Calculated properties

## gas-phase dissociation InH(OMe)⁻ → In(OMe)⁻ + H
ωB97M-V//ωB97X-D3(BJ) results
remark: not checked against measurements
0 K dissociation energy: 2.62 eV

## Si (No. 227), ordered alloy with As on 1 of 16 Si sites, neutral Si$_{15}$As supercell, space group F$\bar{4}$3m, (111)[11$\bar{2}$] shear, all other stress components relaxed
DFT-r2SCAN results
volumetric strain at a shear strain of 21%: -1.5 %
volumetric strain at a shear strain of 24.5%: -2.0 %
volumetric strain at a shear strain of 28%: -2.7 %
volumetric strain at a shear strain of 31.5%: -3.5 %
volumetric strain at a shear strain of 35%: -4.3 %
volumetric strain at a shear strain of 36.7%: -4.8 %

## H-covered Ge(001)-2×1, with its top layer of Si, band of the Si-H stretch of SiH2 bonded to two Ge (4 modes per cell) at the reacting site before the step H* + H* → H2(g) (with both atoms from the first of two neighbouring top atoms that aren't dimerised (SiH-H and SiH-H); each site atom also has an outer H), cell covering 2.6 square nanometres
rev-vdW-DF2 results
remark: not checked against measurements
IR intensity per cell with the field normal to the surface: 31 km/mol

## bare Ru(0001), reaction Hf(NMe2)4 → C8H23HfN4* + H* (by C-H scission; Hf(NMe2)4 = tetrakis(dimethylamido)hafnium) at a full inhibitor layer of butanethiol (bound by BuSH → C4H9S* + ½ H2; 5.7 per nm²), 1.57 nm² cell, gas at 10 Pa
transition-state theory on rev-vdW-DF2//r2SCAN+rVV10 results
remark: not checked against measurements; a surface atom is drawn up, over an unknown barrier; from a constrained structure, not a true saddle; with estimated vibrations
Arrhenius activation energy for reaction from the adsorbed state (250 °C): 5.07 eV
common logarithm of the forward reaction rate coefficient (per second, from the adsorbed state) at 250 °C: -40.2
log10 of the reaction probability at 250 °C: -55.7

## hydroxylated cubic bixbyite In$_2$O$_3$(111) at a bridging OH coverage of 3.4 per nm², band of the rock of CH3 bonded to Si (mixed with the antisymmetric Si-C stretch of CH3 bonded to Si; the 3rd highest in wavenumber of 3 such; 3 modes per cell) at the reacting site after the step O-H* + SiMe3(NMe2) → O-SiMe3* + HNMe2, cell covering 1.8 square nanometres
r2SCAN+rVV10 results
remark: noisy force constants; the product may have lower forms
relative contribution of the named vibration to the band: 66 %

## a-In–Ga–Zn–O with cation ratio In:Ga:Zn = 4:2:3, In atom (with a share of the trapped electrons; neighbours O at 2.08, 2.13 and 2.17 Å; nearest metal In at 2.84 Å; 1.72 Å from the defect) at an O vacancy (charge 0; the missing O was bonded to 2 In and 2 Zn; nearest metals In at 1.7 Å, In at 2.2 Å, Zn at 2.2 Å, Zn at 2.6 Å and In at 3.4 Å)
DFT-r2SCAN results
remark: not checked against measurements; a learned potential made the glass; with the core hole its sign may differ
ΔE$_B$(In 1s, initial state) with respect to the pristine-film In average: 0.27 eV
In 1s BE shift (initial state only, same atom, defective minus pristine): -0.04 eV

## SiC (No. 186), 4H phase, stretched in the [10$\bar{1}$0] direction, transverse and shear stresses relaxed
DFT-r2SCAN results
remark: this method missed its lab check
tensile σ$_{ideal}$ (first true-stress peak): 53.5 GPa
ratio of theoretical strength to Young's modulus (σ$_{th}$/E): 0.106

## one Sb atom on free-standing nanoporous graphene with a F-terminated one-ring pore (6 C atoms removed, 6 rim atoms each bonded to one F), at the saddle point for penetration through the sheet
r2SCAN+rVV10 results
remark: the highest hop lies on one face, not in the crossing
absolute out-of-plane displacement from the sheet mid-plane: 2.22 angstrom
q$_{Bader}$(Sb): 0.75 e
Hirshfeld magnetic moment of Sb: 0.36 μB
net spin moment: 1 μB
minimum Sb–F distance: 2.13 angstrom
minimum Sb–C distance: 2.27 angstrom

## cubic Y2O3 (Ia-3), Ce on Y's site, on the 8a site with 6 O neighbours at a mean 2.28 Å
G0W0@r2SCAN + r2SCAN relaxation energies results
remark: less sure for a partly filled d or f shell; the host's gap may be too narrow; not converged with the cell's size; not checked against measurements
(0/+) defect level above the top of the valence band: 3.39 eV

## β-Si$_3$N$_4$, complex formed by a vacancy on the nitrogen sublattice and a titanium dopant on a silicon site (V$_{\mathrm{N}}$–Ti$_{\mathrm{Si}}$), charge 0, spin 1/2, on the N site with 3 Si at a mean 1.73 Å, about Cs symmetry, nucleus: N with 3 Si at 1.76 to 1.77 Å and 1 Ti at 2.75 Å, 2.75 Å from the atom with the most spin
r2SCAN on HSE06 geometries results
remark: in a test radical the isotropic part was over 25% off the all-electron value
isotropic ¹⁴N hfcc: 25.9 MHz
dipolar hyperfine coupling T of ¹⁴N (A∥ = A$_{iso}$ + 2T): 2.49 MHz

## amorphous HfO2 with 6.7 OH per nm², reaction O-[C3H9Si]* + Hf(OtBu)4 → O-Hf(OtBu)3* + [C3H9Si]OtBu (Hf(OtBu)4 = tetrakis(tert-butoxo)hafnium) at a full inhibitor layer of (dimethylamino)trimethylsilane (bound by SiMe3(NMe2) + H* → SiC3H9* + C2H7N; 2.5 per nm²), less one molecule per cell,, 1.19 nm² cell
HSE06-D3(BJ)//r2SCAN+rVV10 results
remark: not checked against measurements; one patch of a glass that a learned potential made
reaction energy from the separated reactants to the adsorbed products: -0.82 eV

## InGaZnO$_4$ with an amorphous structure, O atom (bonded to 2 In, 1 Ga and 1 Zn; 3.29 Å from the defect) at an O vacancy (charge 0; the missing O was bonded to 1 In and 3 Zn; nearest metals Zn at 1.7 Å, Zn at 1.9 Å, In at 2.0 Å, Zn at 2.5 Å and Ga at 3.5 Å)
LAK on r2SCAN geometries results
remark: such values missed their lab check; a learned potential made the glass; it may ionize in a larger cell
electric quadrupole coupling constant C_Q of the O-17 nucleus: 1.41 MHz

## bare α-Al$_2$O$_3$ (0001) substrate, surface Al atom (bonded to H and 3 O; 0.7 Å above the adsorbate-free surface's top heavy atom) beside reacted SiH2I2 (split into SiH (on O), H (on Al) and 2 × I (on Al)), coverage = 0.73/nm2
r2SCAN ΔSCF on r2SCAN+rVV10 geometries results
remark: its lab check passed, but had no case like this; other products may be lower
ΔBE(Al 2p3/2) vs. the substrate peak: -0.97 eV
initial-state Al 2p3/2 chemical shift referenced to the substrate signal: -1.34 eV
final-state component of the Al 2p3/2 CLS (referenced to the substrate line): 0.37 eV

## m-ZrO$_2$ (001) slab in vacuum (P21/c, 6 cation layers), 2 O adsorbed as peroxide per 27 Å² cell on each surface
r2SCAN+rVV10 results
remark: not checked against measurements
mean cation q$_{Bader}$ (cation layer 1 from the surface, two-face average): 2.62 e
mean cation q$_{Bader}$ (cation layer 2 from the surface, two-face average): 2.67 e
mean cation q$_{Bader}$ (cation layer 3 from the surface, two-face average): 2.67 e

## reaction Ir(EtCp)(cod)* → Ir(EtCp)* + cod* on Si-terminated IrSi(011) (axes b < a < c), cod: 1,5-cyclooctadiene
r2SCAN+rVV10//rev-vdW-DF2 results
remark: this method puts whole depositions too far uphill
reaction energy E$_{rxn}$, non-interacting separate adsorbates: -2.68 eV

## amorphous oxide of In and Ga in the atomic ratio 2:1, In atom (neighbours O at 2.10, 2.12, 2.13 and 2.23 Å; H at 1.79 Å; nearest metal In at 3.27 Å; 1.79 Å from the defect) at an O vacancy holding one H (charge -1; as H on metal; the missing O was bonded to 2 In and 1 Ga; nearest metals In at 1.8 Å, In at 2.2 Å, Ga at 2.9 Å, Ga at 3.2 Å and Ga at 3.2 Å)
DFT-r2SCAN results
remark: such values missed their lab check, which had only other elements; a learned potential made the glass; it may ionize in a larger cell; metals trap two of the electrons, and in HSE06 such forms are almost never as stable as charge +1
¹¹⁵In quadrupolar coupling constant C_Q: -200 MHz
asymmetry η$_Q$ of the quadrupole coupling tensor: 0.59